Simulation summary

1. wolframite-type MgMoO4 [P2/c], P substituting for O (next to 1 Mg and 2 Mo), 12.5% P: BLYP net μ_spin per cell 1 Bohr magnetons, maximum spin magnetic moment on a single atom 0.639 Bohr magnetons
2. Ag3Br4Cl [Cm]: hybrid DFT (HSE06) theoretical band gap E_g 0.00 eV
3. CdSn3Se4 [R-3m], (10-10)-oriented surface, 4.8 Å thick film: DFT (r2SCAN) CBM depth below vacuum 3.98 eV
4. Al2SSe2 [Imm2], (110)-oriented surface, 10.8 Å thick film: HISS (remark: doubtful: it includes the strain energy of another functional's geometry) surface energy γ 0.48 J m⁻²